Formula & Space group & Theory & net spin moment [μB/atom] \\
\hline
orthorhombic Ba2SrTi3O9 & No. 35 & DFT-r2SCAN & 0.00 \\